First-principles data

In the lab, SiO2 (amorphous) shows an electron affinity of 0.9 eV (298 K). Calculations on the (0001) surface of alpha-quartz SiO2 in P3121 (5.5 Å film) with HSE06@PBE yield an electron affinity χ of 4.36 eV.